First-principles data

formula; symmetry; system; theory; remark; result
Rh₄Ti₂SiGe; Cmmm, no. 65; under biaxial strain of -0.75% in the (001) plane; HISS; without LO-TO splitting; ω_max(Γ) 379 cm-1
Pd₂NbZr₃; P4/mmm, no. 123; -; MACE-MPA-0 (machine-learned potential); -; compression modulus 121 GPa
WTiVSi₆; P2, no. 3; -; SCAN; -; electronic DOS in a window of about ±0.2 eV centered on the Fermi energy 0.379 states/eV per atom
Cu₄SSeTe₂; P3m1, no. 156; -; MACE-MPA-0 (machine-learned potential); without LO-TO splitting; ω_max(Γ) 252 cm-1